tungsten dinitride (WN$_{2}$) [No. 181] was studied in HSE06, where its computed minimum vertical gap between the valence and conduction bands equals 1.79 eV, its computed E$_{g}$ (with SOC) equals 1.61 eV, its volumetric mass density equals 5.68 g cm⁻³ and its E$_{compound}$ − E$_{competing}$ phases equals 227 meV atom⁻¹. Experiment gives WN2 (phase not stated) a density of 7.7 g/cm³ (298 K).
MgSnF6 [R-3] was studied in HSE06, where its computed band gap equals 7.8 eV.
Within r²SCAN, Mo$_{2}$Sc$_{3}$Si$_{3}$ [No. 193] is found to have a volumetric mass density of 5.07 g cm⁻³, an E$_{compound}$ − E$_{competing}$ phases of 21 meV atom⁻¹, an E$_{coh}$ per atom of 5.37 eV atom⁻¹ and a N(E$_{F}$) of 0.46 per eV per atom.
Within r²SCAN+rVV10, a neutral Se vacancy in Ge4TeSe3 [R3m] is found to have a ΔM$_{tot}$ per vacancy of 0.00 μB.
Within r²SCAN, Hf$_{2}$N$_{2}$Po [No. 194] is found to have a minimum site-exchange energy of two unlike atoms of 6.76 eV.
Within HSE06, Mg7PtMo16O56 [P1] is found to have an E$_{form}$ of -2.1 eV atom⁻¹.
RhNiV [No. 44] was studied in r²SCAN, where its magnetization M equals 0.0 Bohr magnetons per atom.
Within the study of doping limits (r²SCAN+rVV10, against HSE06's band edges), NdLaCs$_{2}$Se$_{4}$ [No. 10] is found to have a VBM-referenced Fermi energy at the hole-doping limit of -0.14 eV, an n-type Fermi-level pinning position below the conduction band edge of -0.80 eV and a larger of the doping-limit offsets E$_{C}$ − E$_{lim}$(n) and E$_{lim}$(p) − E$_{V}$ of -0.14 eV.
Within r²SCAN, the (011) surface of ScTi5N3 [Pmn21] is found to have a γ$_{surf}$ of 2.3 J m⁻².
Within r²SCAN, In$_{18}$Zr$_{36}$N$_{19}$ [No. 156] is found to have an E$_{form}$ of -1.2 eV atom⁻¹.
yttrium monoaluminate (YAlO$_{3}$) [No. 62] was studied in DD-r²SCANH with spin-orbit coupling, where its computed band gap equals 8.6 eV.
Co$_{4}$NaGeO$_{10}$ [No. 12] was studied in r²SCAN, where its incompressibility equals 62 GPa.